Formula & Symmetry & Theory & Remark & Theoretical band gap [eV] & expt. \\
\hline
beryllium molybdate (BeMoO₄) & I4̄, no. 82 & r2SCANh & - & 5.41 & - \\
Zr₂Ni₃Pd₆Sn & P6₃/mmc, no. 194 & r2SCAN & - & 0.00 & - \\
MgCdSi₂P₄ & I4̄, no. 82 & HSE06 & - & 2.11 & - \\
Tl2ZrTeO6 & R3 & HSE06 & - & 3.07 & - \\
CsTaWO₅F₂ & P1, no. 1 & HSE06 & - & 4.14 & - \\
PaSi₄N₇ & F4̄3m, no. 216 & r2SCAN & - & 2.57 & - \\
BaGa₂Te₄ & P422, no. 89 & DD-r2SCANH with spin-orbit coupling & - & 1.16 & - \\
LaCoN₂ & I4̄2d, no. 122 & r2SCAN & - & 0.00 & - \\
silicon carbide (SiC) & Pnma, no. 62 & HSE06 & - & 3.34 & SiC (2H, P63mc): band gap = 3.3 eV \\
Hg₂TeSe & Pmn2₁, no. 31 & HSE06 & - & 1.08 & - \\
Hf₃Zr₂Hg₂C₂N₂ & R3̄m, no. 166 & r2SCAN & - & 0.00 & - \\
TlInP₂ & R3m, no. 160 & HSE06 & - & 0.26 & - \\
Pr2ZnO4 & P42/ncm & HSEsol & 4f levels left out & 2.79 & - \\
Li2MgPd2 & R-3m & r2SCAN & - & 0.00 & - \\
gallium borate (GaBO₃) & C2/c, no. 15 & r2SCAN & - & 4.49 & - \\
Ba₄La₁₂Ni₁₆Sn₂₉Sb₃ & Cmm2, no. 35 & r2SCAN & - & 0.00 & - \\